DFT results

Ba2PbNb2O8 in R-3m
functional: PBEsol
remark: doubtful: the cell and its end members may not have kept one structure
energy of mixing from Ba3Nb2O8 and Pb3Nb2O8 in the R-3m structure: 19.22 meV/atom

BaPb₂Nb₂O₈ in R3m
functional: PBEsol
remark: doubtful: the cell and its end members may not have kept one structure
energy of mixing from Ba3Nb2O8 and Pb3Nb2O8 in the R-3m structure: 2.537 meV/atom